{"compound": "Ti6ON", "space_group": "P-31c, trigonal", "method": "r2SCAN", "avg. Bader vol. (Ti) [Å^3]": 14.6, "avg. Bader vol. (O) [Å^3]": 9.9, "avg. Bader vol. (N) [Å^3]": 11.4}
{"compound": "AuLa2Sb4", "space_group": "P-4m2, tetragonal", "method": "r2SCAN+rVV10", "5s-projected electron count per Sb site in the occupied bands": 1.6, "centroid of the occupied Sb 5s PDOS (EF = 0) [eV]": -9.00, "5p-projected electron count per Sb site in the occupied bands": 3.5, "centroid of the occupied Sb 5p PDOS (EF = 0) [eV]": -2.28}
{"compound": "Cu2PdTi", "space_group": "Pmmn, orthorhombic", "method": "r2SCAN", "ε2 at 0.5 eV excluding the intraband (Drude) term": 41, "ε2 at 0.75 eV excluding the intraband (Drude) term": 35, "ε2 at 1 eV excluding the intraband (Drude) term": 23, "ε2 at 1.25 eV excluding the intraband (Drude) term": 32, "ε2 at 1.5 eV excluding the intraband (Drude) term": 29, "ε2 at 2 eV excluding the intraband (Drude) term": 22}
{"compound": "Pa3YbO8", "space_group": "Pm-3m, cubic", "method": "r2SCAN", "minimum Pa–O interatomic distance [Å]": 2.32, "minimum Yb–O interatomic distance [Å]": 2.39}
{"compound": "Li4AgAl", "space_group": "Immm", "method": "r2SCAN", "E_f [eV/atom]": -0.2}
{"compound": "Pd3Cu5Au3", "space_group": "Cm", "method": "r2SCAN", "minimum Cu–Au interatomic distance [Å]": 2.61, "minimum Pd–Cu interatomic distance [Å]": 2.61}
{"compound": "GaZn3Ca2", "space_group": "Cm, monoclinic", "method": "r2SCAN", "calculated band gap [eV]": 0.0}
{"compound": "double perovskite SmBa2SbO6", "method": "r2SCAN", "compression modulus [GPa]": 141}
{"compound": "Al4PtNiY2", "space_group": "Amm2, orthorhombic", "method": "r2SCAN", "Y 4d projected DOS at the Fermi level (states/eV per Y atom)": 0.58, "Ni 3d projected DOS at the Fermi level (states/eV per Ni atom)": 0.25, "Pt 5d projected DOS at the Fermi level (states/eV per Pt atom)": 0.13, "Al 3p projected DOS at the Fermi level (states/eV per Al atom)": 0.25}
{"compound": "RhPtTe6", "space_group": "R-3, rhombohedral", "method": "r2SCAN+rVV10", "ε2 at 3 eV excluding the intraband (Drude) term": 17, "ε2 at 5 eV excluding the intraband (Drude) term": 4.8}
{"compound": "Y4SbTe2S", "space_group": "P2/m, monoclinic", "method": "r2SCAN+rVV10", "absorption cross section per particle volume (C_abs/V) for a small sphere immersed in water, 400 to 700 nm [μm²/μm³]": 18, "absorption cross section per particle volume (C_abs/V) for a small sphere immersed in water, 700 to 1350 nm [μm²/μm³]": 13}
{"compound": "BiTi3", "space_group": "Pm-3n, cubic", "method": "r2SCAN", "titanium site moment [μB]": 0.62, "bismuth site moment [μB]": -0.04}
{"compound": "K2Mg(SO4)2·2H2O", "space_group": "P-1", "method": "r2SCAN", "energy above hull (E_hull) [meV/atom]": 6, "atomization energy per atom [eV/atom]": 4.24, "theoretical density [g cm⁻³]": 2.53}
{"compound": "LaRuAl3", "space_group": "P63/mmc", "method": "r2SCAN", "avg. Bader vol. (La) [Å^3]": 23.8, "avg. Bader vol. (Ru) [Å^3]": 35.6, "avg. Bader vol. (Al) [Å^3]": 14.2}
{"compound": "InTi3B", "space_group": "Pm-3m, cubic", "method": "r2SCAN", "bare plasma frequency ωpl [eV]": 1.35, "RMS Fermi velocity [×10⁵ m/s]": 2.16, "resistivity–mean free path product (ρλ) [×10⁻¹⁶ Ω m²]": 64.0}
{"compound": "MnMoO4", "space_group": "Cmcm", "method": "r2SCAN+U", "me*[100] [m_0]": 5.6, "effective mass of electrons along the crystallographic b axis [m_0]": 9.7, "electron effective mass along the c axis [m_0]": 14}
{"compound": "InSrKAs2", "space_group": "C2/m, monoclinic", "method": "r2SCAN+rVV10", "⟨q_Bader⟩(K) [e]": 0.76, "⟨q_Bader⟩(Sr) [e]": 1.40, "⟨q_Bader⟩(In) [e]": 0.66, "⟨q_Bader⟩(As) [e]": -1.41}
{"compound": "InAgCa", "space_group": "Imm2, orthorhombic", "method": "r2SCAN", "absorption cross section per particle volume (C_abs/V) for a small sphere immersed in water, 400 to 700 nm [μm²/μm³]": 23, "absorption cross section per particle volume (C_abs/V) for a small sphere immersed in water, 700 to 1350 nm [μm²/μm³]": 4.5}
{"compound": "C16H17NO", "space_group": "Pc, monoclinic", "method": "r2SCAN+rVV10", "absolute value of the nuclear quadrupole coupling constant of nitrogen [MHz]": 3.50, "highest pure quadrupole resonance frequency of nitrogen [MHz]": 2.95}
{"compound": "Zn6Ag2Cu", "space_group": "Cmmm, orthorhombic", "method": "r2SCAN", "worst-axis ρ0λ [×10⁻¹⁶ Ω m²]": 10.9}
{"compound": "Pu2AgTlCl8", "space_group": "P2/m, monoclinic", "method": "r2SCAN+rVV10", "E_f [eV/atom]": -1.9}
{"compound": "NiCaSi", "space_group": "P213, cubic", "method": "r2SCAN", "bare plasma frequency ωpl [eV]": 2.69, "RMS Fermi velocity [×10⁵ m/s]": 5.13, "resistivity–mean free path product (ρλ) [×10⁻¹⁶ Ω m²]": 35.4}
{"compound": "Ra3SiO5", "space_group": "I4/mcm", "method": "r2SCAN", "energy above hull (E_hull) [meV/atom]": 0.0, "atomization energy per atom [eV/atom]": 5.61, "theoretical density [g cm⁻³]": 8.01, "spin-orbit-corrected formation energy per atom [eV/atom]": -3.023}
{"compound": "CdAu2Y", "space_group": "Fm-3m, cubic", "method": "r2SCAN", "DOS at the Fermi level (SOC included) [per eV per atom]": 0.46}